r²SCAN predicts that InGaZnO4 (R3m) doped with titanium to 7.7×10²⁰ atoms/cm³ (6.25% of the indium sites) (crystal with Ga and Zn in separate layers, periodic array of neutral dopants, at the undoped r2SCAN lattice, no spin-orbit coupling) (remark: not checked against measurements) has a mean energy of the second-lowest Ti d level in the conduction band (above the valence band edge) of 2.87 eV, a bottom of the second-lowest Ti d level in the conduction band (above the valence band edge) of 2.78 eV, a top of the second-lowest Ti d level in the conduction band (above the valence band edge) of 2.98 eV, a filling of the second-lowest Ti d level in the conduction band of 0.0 % and a share on Ti of the second-lowest Ti d level in the conduction band of 79 %.